DFT-PBEsol gives Au<sub>5</sub>InP (gold indium phosphide) in P4/mmm, tetragonal a volume of 18 Å³/atom.